| Crystal | Case | Theory | Remark | Result |
|---|---|---|---|---|
| InGaZnO₄ in the amorphous phase | O atom (bonded to 1 In, 1 Ga and 1 Zn; to 1 In, 1 Ga and 2 Zn without the defect; 2.65 Å from the defect) at interstitial H (charge -1; as a hydroxyl; nearest metals Zn at 2.6 Å, Ga at 2.7 Å, In at 2.7 Å, Zn at 2.8 Å and Ga at 2.8 Å) | DFT-r2SCAN | such values missed their lab check; a learned potential made the glass; metals trap two of the electrons, and in HSE06 such forms are almost never as stable as charge +1 | oxygen-17 quadrupolar coupling C_Q 4.75 MHz; electric field gradient asymmetry parameter 0.34 |
| amorphous In-Ga-Zn oxide (In:Ga:Zn = 2:1:1) | O atom (bonded to 4 In; 3.95 Å from the defect) at an O vacancy (charge +2; the missing O was bonded to 1 In, 1 Ga and 2 Zn; nearest metals Zn at 1.9 Å, Ga at 2.0 Å, In at 2.0 Å, Zn at 2.7 Å and Zn at 3.7 Å) | HSE06 on r2SCAN geometries | such values missed their lab check; a learned potential made the glass; includes a lasting rearrangement of the glass | oxygen-17 quadrupolar coupling C_Q 3.04 MHz |
| a-InGaZnO (In:Ga:Zn = 3:1:2) | O atom (bonded to 3 In; to 4 In without the defect; 3.62 Å from the defect) at an O vacancy (charge 0; the missing O was bonded to 3 In; nearest metals In at 1.8 Å, In at 1.8 Å, In at 2.1 Å, Ga at 3.6 Å and Zn at 3.7 Å) | LAK on r2SCAN geometries | such values missed their lab check; a learned potential made the glass | oxygen-17 quadrupolar coupling C_Q 2.87 MHz |
| a-InGaZnO (In:Ga:Zn = 4:2:3) | O atom (bonded to 2 In, 1 Ga and 1 Zn; 3.25 Å from the defect) at an O vacancy holding one H (charge -1; as H on metal; the missing O was bonded to 1 In, 1 Ga and 2 Zn; nearest metals Zn at 1.6 Å, In at 2.0 Å, In at 2.2 Å, Zn at 2.3 Å and Ga at 3.0 Å) | LAK on r2SCAN geometries | such values missed their lab check; a learned potential made the glass; it may ionize in a larger cell; metals trap two of the electrons, and in HSE06 such forms are almost never as stable as charge +1 | oxygen-17 quadrupolar coupling C_Q -2.65 MHz |
| amorphous gallium-zinc oxide (2:1 Ga:Zn) | O atom (bonded to 2 Ga and 1 Zn; 2.86 Å from the defect) at an O vacancy holding two H (charge 0; as two H on metals; the missing O was bonded to 3 Ga; nearest metals Ga at 1.6 Å, Ga at 2.2 Å, Ga at 3.1 Å, Zn at 3.2 Å and Ga at 3.3 Å) | LAK on r2SCAN geometries | such values missed their lab check; a learned potential made the glass | oxygen-17 quadrupolar coupling C_Q 5.49 MHz |
| a-InGaZnO (In:Ga:Zn = 1:3:2) | O atom (bonded to 2 Ga and 1 Zn; 2.67 Å from the defect) at interstitial H (charge +1; as a hydroxyl; nearest metals Zn at 2.4 Å, In at 2.5 Å, In at 2.8 Å, Ga at 2.9 Å and Zn at 2.9 Å) | HSE06 on r2SCAN geometries | such values missed their lab check; a learned potential made the glass | oxygen-17 quadrupolar coupling C_Q 6.22 MHz |
| amorphous gallium-zinc oxide (1:2 Ga:Zn) | O atom (bonded to 1 Ga and 3 Zn at 1.87 to 2.01 Å), defect-free, melt-quenched sample 2 | DFT-r2SCAN | such values missed their lab check; a learned potential made the glass | oxygen-17 quadrupolar coupling C_Q 1.31 MHz; electric field gradient asymmetry parameter 0.46 |
| amorphous gallium-zinc oxide (1:5 Ga:Zn) | O atom (bonded to 1 Ga and 3 Zn at 1.91 to 2.05 Å), defect-free, melt-quenched sample 2 | r2SCAN with semicore states | such values missed their lab check; a learned potential made the glass; the sign means little, as η is near 1 | oxygen-17 quadrupolar coupling C_Q -3.29 MHz |
| a-InGaZnO (In:Ga:Zn = 1:1:2) | O atom (bonded to 4 Zn at 1.91 to 2.01 Å), defect-free, melt-quenched sample 1 | r2SCAN with semicore states | such values missed their lab check; a learned potential made the glass; the sign means little, as η is near 1 | oxygen-17 quadrupolar coupling C_Q -0.60 MHz |
| amorphous Ga2O3 | O atom (bonded to 3 Ga; 3.08 Å from the defect) at an O vacancy (charge 0; the missing O was bonded to 3 Ga; nearest metals Ga at 1.3 Å, Ga at 1.7 Å, Ga at 2.4 Å, Ga at 3.3 Å and Ga at 3.7 Å) | LAK on r2SCAN geometries | such values missed their lab check; a learned potential made the glass | oxygen-17 quadrupolar coupling C_Q 5.99 MHz |
| amorphous In-Ga-Zn oxide (In:Ga:Zn = 2:1:2) | O atom (bonded to 3 In and 1 Zn; 3.06 Å from the defect) at an O vacancy holding one H (charge -1; as H on metal; the missing O was bonded to 3 In; nearest metals In at 2.1 Å, In at 2.1 Å, In at 2.2 Å, Ga at 3.3 Å and In at 3.3 Å) | LAK on r2SCAN geometries | such values missed their lab check; a learned potential made the glass; metals trap two of the electrons, and in HSE06 such forms are almost never as stable as charge +1 | oxygen-17 quadrupolar coupling C_Q 1.61 MHz |
| a-InGaZnO (In:Ga:Zn = 1:2:1) | O atom (bonded to 1 In and 2 Ga; 3.60 Å from the defect) at an O vacancy (charge 0; the missing O was bonded to 1 Ga and 3 Zn; nearest metals Zn at 1.5 Å, Zn at 1.6 Å, Zn at 1.6 Å, Ga at 2.7 Å and In at 3.5 Å) | LAK on r2SCAN geometries | such values missed their lab check; a learned potential made the glass | oxygen-17 quadrupolar coupling C_Q 4.94 MHz |
| a-InGaZnO (In:Ga:Zn = 2:2:1) | O atom (bonded to 2 In and 1 Ga at 1.81 to 2.13 Å), defect-free, melt-quenched sample 4 | r2SCAN with semicore states | such values missed their lab check; a learned potential made the glass | oxygen-17 quadrupolar coupling C_Q 4.94 MHz |
| amorphous indium-zinc oxide (1:5 In:Zn) | O atom (bonded to 4 Zn at 1.91 to 2.02 Å), defect-free, melt-quenched sample 2 | LAK on r2SCAN geometries | such values missed their lab check; a learned potential made the glass | oxygen-17 quadrupolar coupling C_Q 3.26 MHz |
| a-InGaZnO (In:Ga:Zn = 1:3:6) | O atom (bonded to 2 Ga and 1 Zn; 3.32 Å from the defect) at an O vacancy (charge 0; the missing O was bonded to 1 In and 2 Zn; nearest metals Zn at 1.6 Å, Zn at 1.7 Å, In at 1.9 Å, Zn at 3.0 Å and Zn at 3.0 Å) | DFT-r2SCAN | such values missed their lab check; a learned potential made the glass | oxygen-17 quadrupolar coupling C_Q 5.21 MHz; electric field gradient asymmetry parameter 0.78 |
| amorphous In-Zn oxide (In:Zn = 1:1) | O atom (bonded to 3 In; 3.80 Å from the defect) at an O vacancy holding two H (charge 0; as two H on metals; the missing O was bonded to 4 In; nearest metals In at 2.1 Å, In at 2.2 Å, In at 2.2 Å, In at 2.3 Å and Zn at 3.5 Å) | LAK on r2SCAN geometries | such values missed their lab check; a learned potential made the glass | oxygen-17 quadrupolar coupling C_Q 4.00 MHz |
| a-InGaZnO (In:Ga:Zn = 5:1:3) | O atom (bonded to 2 In and 2 Zn; 3.15 Å from the defect) at an O vacancy (charge 0; the missing O was bonded to 3 In; nearest metals In at 2.0 Å, Zn at 2.2 Å, In at 2.4 Å, In at 2.5 Å and In at 2.9 Å) | HSE06 on r2SCAN geometries | such values missed their lab check; a learned potential made the glass; the structure isn't a minimum in HSE06; it may ionize in a larger cell | oxygen-17 quadrupolar coupling C_Q 3.24 MHz |
| In₂O₃ in the amorphous phase | O atom (bonded to 3 In at 2.03 to 2.16 Å), defect-free, melt-quenched sample 4 | LAK on r2SCAN geometries | such values missed their lab check; a learned potential made the glass | oxygen-17 quadrupolar coupling C_Q 4.51 MHz |
| a-InGaZnO (In:Ga:Zn = 1:1:4) | O atom (bonded to 4 Zn; 3.17 Å from the defect) at an O vacancy holding two H (charge +2; as one H on metal and a hydroxyl; the missing O was bonded to 1 Ga and 2 Zn; nearest metals Ga at 1.8 Å, Zn at 1.9 Å, Zn at 2.9 Å, Ga at 3.3 Å and Zn at 3.4 Å) | DFT-r2SCAN | such values missed their lab check; a learned potential made the glass | oxygen-17 quadrupolar coupling C_Q -2.07 MHz; electric field gradient asymmetry parameter 0.83 |
| amorphous In-Ga-Zn oxide (In:Ga:Zn = 10:1:1) | O atom (bonded to 4 In at 2.07 to 2.33 Å) (the higher in coupling of 2 such), defect-free, quenched sample 3 | HSE06 on r2SCAN geometries | such values missed their lab check; a learned potential made the glass | oxygen-17 quadrupolar coupling C_Q -2.74 MHz |
| a-InGaZnO (In:Ga:Zn = 3:1:1) | O atom (bonded to 3 In at 2.12 to 2.15 Å), defect-free, melt-quenched sample 3 | r2SCAN with semicore states | such values missed their lab check; a learned potential made the glass | oxygen-17 quadrupolar coupling C_Q 4.64 MHz |
| amorphous In-Ga-Zn oxide (In:Ga:Zn = 5:1:6) | O atom (bonded to 4 In; to 3 In and 1 Ga without the defect; 3.74 Å from the defect) at an O vacancy holding one H (charge -1; as H on metal; the missing O was bonded to 1 In, 1 Ga and 2 Zn; nearest metals Zn at 2.0 Å, In at 2.1 Å, Zn at 2.3 Å, Ga at 2.4 Å and Zn at 2.9 Å) | LAK on r2SCAN geometries | such values missed their lab check; a learned potential made the glass; it may ionize in a larger cell; metals trap two of the electrons, and in HSE06 such forms are almost never as stable as charge +1 | oxygen-17 quadrupolar coupling C_Q -2.06 MHz |
| amorphous indium-zinc oxide (1:3 In:Zn) | O atom (bonded to 1 In and 4 Zn; 3.57 Å from the defect) at an O vacancy (charge 0; the missing O was bonded to 2 In and 2 Zn; nearest metals Zn at 1.6 Å, Zn at 1.8 Å, In at 1.9 Å, In at 2.8 Å and Zn at 2.9 Å) | HSE06 on r2SCAN geometries | such values missed their lab check; a learned potential made the glass | oxygen-17 quadrupolar coupling C_Q -1.32 MHz |
| amorphous indium-gallium oxide (1:5 In:Ga) | O atom (bonded to 1 In and 2 Ga; 3.41 Å from the defect) at an O vacancy holding two H (charge +2; as one H on metal and a hydroxyl; the missing O was bonded to 3 Ga; nearest metals Ga at 2.0 Å, Ga at 2.2 Å, Ga at 2.6 Å, Ga at 3.2 Å and Ga at 3.4 Å) | HSE06 on r2SCAN geometries | such values missed their lab check; a learned potential made the glass | oxygen-17 quadrupolar coupling C_Q 6.15 MHz |